Simulation summary

We ran r2SCAN+rVV10 on LaS(100)/Hf3Te2(001) and found that its work of separation per unit area is 0.826 J/m2, its minimum distance across the interface d_min is 3.21 angstrom and its Φ(LaS) − Φ(Hf3Te2) is -2.01 eV.
When CaHBr(001)/KNbO3(010) is calculated with r2SCAN+rVV10, the work of separation per unit area is 0.325 J/m2, the minimum distance across the interface d_min is 2.57 angstrom and the interface dipole potential step ΔV is 1.58 eV.
We ran r2SCAN+rVV10 on P6222 NbSi2(0001) on R3m InSe(0001) (remark: this method failed a lab check: work of separation) and found that its work of separation per unit area is 0.601 J/m2.
We ran r2SCAN+rVV10 on Cmc21 Si2N2O(110) on P42/nmc ZrO2(001) and found that its work of separation per unit area is 2.64 J/m2, its minimum distance across the interface d_min is 1.66 angstrom and its interface dipole potential step ΔV is 0.611 eV.
When RuAl(110)/SrMg2As2(10-11) is calculated with r2SCAN+rVV10 (remark: this method failed a lab check: work of separation), the work of separation per unit area is 1.51 J/m2.
We ran r2SCAN+rVV10 on Mo2N(101)/HfO2(011) (Pbca) (remark: this method failed a lab check: work of separation) and found that its work of separation per unit area is 2.47 J/m2.
When TaN(11-20) (P-6m2)/ZnO2H2(001) is calculated with r2SCAN+rVV10 (remark: this method failed a lab check: work of separation), the work of separation per unit area is 2.78 J/m2.
We ran r2SCAN+rVV10 on P6422 TaSi2(0001) on P-3m1 ZrS2(0001) (remark: this method failed a lab check: work of separation) and found that its work of separation per unit area is 0.966 J/m2.
We ran r2SCAN+rVV10 on PdHg(101)/HfO2(010) (Pbca) (remark: this method failed a lab check: work of separation) and found that its work of separation per unit area is 0.871 J/m2.
When BaAg5(10-10)/cubic TaN(100) is calculated with r2SCAN+rVV10, the work of separation per unit area is 1.32 J/m2, the minimum distance across the interface d_min is 2.41 angstrom and the Φ(BaAg5) − Φ(TaN) is 1.05 eV.
We ran r2SCAN+rVV10 on Sn(100)/LiZn(110), fit 3 and found that its work of separation per unit area is 1.42 J/m2, its minimum distance across the interface d_min is 2.70 angstrom and its Φ(Sn) − Φ(LiZn) is 0.322 eV.
We ran r2SCAN+rVV10 on P21/c MoO2(010) on Pa-3 SrN2O6(111) (remark: this method failed a lab check: work of separation) and found that its work of separation per unit area is 0.879 J/m2.
When R-3m PdCoO2(0001) on Fd-3m Si(100), fit 3 is calculated with r2SCAN+rVV10 (remark: this method failed a lab check: work of separation), the work of separation per unit area is 4.35 J/m2.
We ran r2SCAN+rVV10 on TmTl(110)/Rb2Te(110), fit 3 (remark: this method failed a lab check: work of separation) and found that its work of separation per unit area is 0.590 J/m2.
We ran r2SCAN+rVV10 on R-3m TlSbTe2(0001) on I41/a CaZnF4(112) and found that its work of separation per unit area is 0.297 J/m2, its minimum distance across the interface d_min is 2.65 angstrom and its interface dipole potential step ΔV is -0.704 eV.
When WS2(0001)/ScAl3N4(010) [wurtzite (11-20)] is calculated with r2SCAN+rVV10, the work of separation per unit area is 0.421 J/m2, the minimum distance across the interface d_min is 2.94 angstrom and the interface dipole potential step ΔV is 0.118 eV.